DFT results

Calculations on an O atom (bonded to C, and to Zn of the surface; accepting an H bond from O) of intact adsorbed HCOOH on hydroxylated wurtzite ZnO(0001), with 5.6 bridging OH per nm² (coverage 0.92 per nm²) with PBEsol ΔSCF on r2SCAN+rVV10 geometries (remark: not checked against measurements; the slab has an unscreened polarization field; at best metastable, as a reacted form is lower; a bond of the surface opens) yield a chemical shift ΔEb of the oxygen 1s binding energy relative to oxygen bonded to carbon in HCOOH vapour of -4.44 eV.
Calculations on an O atom (bonded to 2 Si at 1.60 Å with an angle of 152°; 2.6 Å from the defect's centre; 2.9 Å into the amorphous SiO2 from the SiO2/HfO2 interface nearest the channel's upper face) at interstitial O (charge 0; 1.1 Å into the amorphous SiO2 from the Si/SiO2 interface at the channel's upper face) in a stack of Si(001)/SiO2/HfO2 stack with r2SCAN ΔSCF on HSE06 geometries (remark: atoms' shifts narrowly missed their lab check; one small model of the interface; atoms move off their sites) yield an O 1s BE shift vs. the mean BE inside defect-free a-SiO2 on the channel's top surface of -0.05 eV.
Calculations on an O atom (of a hydroxyl; neighbours Ga at 1.96 Å (which has 3 O), Zn at 2.01 Å (5 O), Zn at 2.20 Å (4 O); H at 1.000 Å; 1.0 Å from the defect) at an O vacancy holding two H (charge +2; as one H on metal and a hydroxyl; the missing O was bonded to 2 Ga and 2 Zn; nearest metals Zn at 1.5 Å, Ga at 1.9 Å, Zn at 2.2 Å, Ga at 2.3 Å and Ga at 3.3 Å) in amorphous In-Ga-Zn oxide (In:Ga:Zn = 1:3:2) with r2SCAN ΔSCF (remark: a learned potential made the glass; without the cell's charged background, about 0.2 eV higher per unit of positive charge) yield an EB(O 1s) − ⟨EB(O 1s, defect-free film)⟩ of 1.64 eV.
With r2SCAN ΔSCF on HSE06 geometries, we obtain for an O atom (bonded to 3 Zn at 2.00 to 2.07 Å and 1 In at 2.17 Å; 6.0 Å from the defect's centre; 6.9 Å into the amorphous InGaZn4O7 from the interface) at N on O's site with added H (charge +3; spin moment 1 μB; 5.8 Å into the amorphous InGaZn4O7 from the interface) in a stack of amorphous Al2O3/amorphous InGaZn4O7 heterostructure (remark: atoms' shifts narrowly missed their lab check; one small model of the interface; the mean of any spin-split line; includes a wider rearrangement of the stack; atoms move off their sites) an O 1s binding energy shift relative to the average inside the defect-free amorphous InGaZn4O7 of -0.01 eV.
Calculations on an O atom (bonded to 2 Si at 1.61 to 1.64 Å with an angle of 124°; 2.4 Å into the amorphous SiO2 from the SiO2/HfO2 interface nearest the channel's lower face) in a stack of Si0.5Ge0.5(001) channel strained to Si with HfO2/SiO2 as gate dielectric with PBEsol ΔSCF on HSE06 geometries (remark: atoms' shifts narrowly missed their lab check; one small model of the interface; the alloy is an ordered stand-in) yield an O 1s binding energy shift with respect to the average peak position within the amorphous SiO2 on the upper surface of the channel of -0.29 eV, an initial-state component of the O 1s binding-energy shift, referenced to the average peak position inside the a-SiO2 on the channel's top surface of -0.29 eV and a screening contribution to the O 1s binding-energy shift, referenced to the average inside the amorphous SiO2 on top of the channel of 0.00 eV.
With r2SCAN ΔSCF on HSE06 geometries, we obtain for an O atom (bonded to 3 Al at 1.77 to 1.87 Å; 2.5 Å from the defect's centre; 2.7 Å into the amorphous Al2O3 from the interface) at an O vacancy (charge 0; 3.3 Å into the amorphous Al2O3 from the interface) in a stack of amorphous Al2O3/amorphous In3GaZn2O8 heterostructure (remark: atoms' shifts narrowly missed their lab check; one small model of the interface) an O 1s core-level shift (CLS) referenced to the same atom in the defect-free cell of -0.12 eV.
With r2SCAN ΔSCF, we obtain for an O atom (neighbours Zn at 2.04 Å (which has 5 O), In at 2.11 Å (6 O), In at 2.18 Å (3 O), In at 2.23 Å (6 O); 3.4 Å from the defect) at an O vacancy (charge 0; the missing O was bonded to 2 In and 2 Zn; nearest metals In at 1.4 Å, Zn at 1.7 Å, In at 2.6 Å, Zn at 2.7 Å and Zn at 3.0 Å) in amorphous In-Zn oxide (In:Zn = 1:1) (remark: not checked against measurements; a learned potential made the glass; it may ionize in a larger cell) an EB(O 1s) − ⟨EB(O 1s, defect-free film)⟩ of -0.02 eV.
Calculations on an O atom (bonded to H and C, and to Al of the surface; donating an H bond to O) of intact adsorbed EtOH on (0001) face of alpha-phase Al2O3, hydroxylated to 5.1 terminally bound and 5.1 bridge-bonded OH per nm² (at a coverage of 0.73/nm²) with PBEsol ΔSCF on r2SCAN+rVV10 geometries (remark: not checked against measurements; a bond of the surface opens) yield an O 1s core-level binding-energy shift from O bonded to H and C in ethanol vapor of 1.01 eV.
Calculations on an O atom (neighbours Ga at 1.85 Å (which has 4 O), Ga at 1.95 Å (4 O), In at 2.19 Å (6 O), Zn at 2.29 Å (4 O)) in non-crystalline In–Ga–Zn oxide with [In]:[Ga]:[Zn] = 2:1:1 (melt-quench model no. 8, without defects) with r2SCAN ΔSCF (remark: not checked against measurements; a learned potential made the glass) yield an EB(O 1s) − ⟨EB(O 1s, defect-free film)⟩ of 1.00 eV.
Calculations on an O atom (bonded to 3 Hf at 2.06 to 2.36 Å and 1 Ti at 2.26 Å; 3.9 Å from the defect's centre; 3.1 Å into the monoclinic HfO2(001) from the electrode's outer plane) at Cl on C's site (0.8 Å into the electrode from the electrode's outer plane) in a stack of monoclinic HfO2(001) slab confined between the (001) faces of two Ti3AlC electrodes with PBEsol ΔSCF on r2SCAN geometries (remark: atoms' shifts narrowly missed their lab check; one small model of the interface; includes a wider rearrangement of the stack; the stack's own moments are left out; the shift's zero is unsure by a few tenths of an eV) yield an O 1s CLS vs. the average BE 3–5.5 Å from the metal in defect-free m-HfO2(001) of -0.12 eV, an initial-state part of the O 1s XPS chemical shift, measured from the mean line position 3–5.5 Å away from the metal in (001)-oriented monoclinic HfO2 with the defect absent of 0.17 eV and an O 1s core-level shift due to final-state effects, taking as reference the mean line 3 to 5.5 Å from the metal in the defect-free monoclinic HfO2(001) film of -0.29 eV.
Calculations on an O atom (bonded to 2 Ge at 1.74 to 1.80 Å with an angle of 167°; 1.8 Å from the defect's centre; 0.5 Å into the Ge from the interface) at a Ge dangling bond (backed by two Ge and one O) (charge -1; 0.3 Å into the Ge from the interface) in a stack of GeO2 on Ge(001) with HSE06 ΔSCF (remark: atoms' shifts narrowly missed their lab check; one small model of the interface) yield an O 1s core-level shift (CLS) referenced to the same atom in the defect-free cell of -0.80 eV.
With r2SCAN ΔSCF on HSE06+D3(BJ) geometries, we obtain for an O atom (bonded to 3 Hf at 2.04 to 2.51 Å; 1.9 Å from the defect's centre; 2.8 Å into the amorphous HfO2 from the interface) at an O vacancy (charge +2; 2.1 Å into the amorphous HfO2 from the interface) in a stack of a-HfO2 on monolayer WS2 (remark: atoms' shifts narrowly missed their lab check; one small model of the interface; includes a wider rearrangement of the stack) an O 1s binding energy shift relative to the average inside the defect-free amorphous HfO2 of 0.44 eV.
With HSE06 ΔSCF on r2SCAN geometries, we obtain for Al on In's site next to Mo on In's site in bixbyite In2O3 [Ia-3] (charge +3, on the In site with 6 O at 2.18 Å and the In site with 6 O at 2.13 to 2.23 Å, atom: O with 1 Mo at 1.82 Å and 2 In at 2.36 to 2.39 Å, 1.8 Å from the defect) (remark: such values missed their lab check) an O 1s core-level shift relative to the perfect crystal of 1.91 eV.
Calculations on an O atom (bonded to Mo) of intact adsorbed MoO2Cl2 on clean In0.5Ga0.5As(110) surface (at a coverage of 0.69/nm²) with r2SCAN ΔSCF on r2SCAN+rVV10 geometries (remark: not checked against measurements; the alloy is an ordered stand-in; less sure, as electrons probably drifted into a level that the hole pulls down) yield a chemical shift ΔEb of the oxygen 1s binding energy relative to oxygen bonded to molybdenum in MoO2Cl2 vapour of -2.74 eV and an O 1s BE shift due to final-state effects, referenced to O bound to Mo in MoO2Cl2 vapor of -2.52 eV.
With LAK ΔSCF on r2SCAN geometries, we obtain for the O atom (of those within 4 Å) whose 1s level changes most at an O vacancy (charge 0) in non-crystalline In–Ga–Zn oxide with [In]:[Ga]:[Zn] = 4:1:1 (remark: not checked against measurements; a learned potential made the glass; some sites may ionize in a larger cell; some sites aren't minima in HSE06; some sites include a lasting rearrangement of the glass) a site-averaged O 1s CLS in 3-fold indium coordination (3 sites, site BE minus mean O BE in the defect-free film) of -0.34 eV, an O 1s XPS binding energy shift from the oxygen average of the defect-free film, mean of the 3 sites coordinated to 3 In and 1 Zn of 0.03 eV and a site-averaged O 1s CLS in 4-fold indium coordination (6 sites, site BE minus mean O BE in the defect-free film) of -0.05 eV.
Calculations on an O atom (of a hydroxyl; neighbours In at 2.15 Å (which has 5 O), In at 2.20 Å (6 O); H at 0.983 Å; 0.98 Å from the defect) at an O vacancy holding two H (charge 0; as one H on metal and a hydroxyl; the missing O was bonded to 3 In; nearest metals In at 2.0 Å, In at 2.2 Å, In at 2.3 Å, Zn at 3.0 Å and In at 3.2 Å) in glassy InGaZnO4 with LAK ΔSCF on r2SCAN geometries (remark: a learned potential made the glass; includes a lasting rearrangement of the glass) yield an EB(O 1s) − ⟨EB(O 1s, defect-free film)⟩ of 1.00 eV.